When As on a lattice site next to interstitial Si in Si is calculated with DFT (r2SCAN) (remark: As_Si–Si_i(0) has rearranged away from the named sites; As_Si–Si_i(-1) has rearranged away from the named sites), the transition level above valence band (0/-1) is 0.52 eV.
We ran DFT (r2SCAN) on the (001) surface of Magnéli phase V5O9 (P-1) (ending in O over V2O and O) and found that its work function is 4.36 eV.